Calculated properties

[HSE06 on r²SCAN geometries] a-InGaZnO4 obtained at a quenching rate of 270 K ps⁻¹, Ga atom (bonded to 4 O; 3.72 Å from the defect) at interstitial H (charge -1; as H on metal; nearest metals In at 1.8 Å, Zn at 2.1 Å, In at 2.8 Å, Ga at 3.1 Å and Zn at 3.3 Å) (remark: such values missed their lab check; a learned potential made the glass; usually not the lowest form at this charge; includes a lasting rearrangement of the glass): quadrupole coupling C_Q of ⁷¹Ga = 18.0 MHz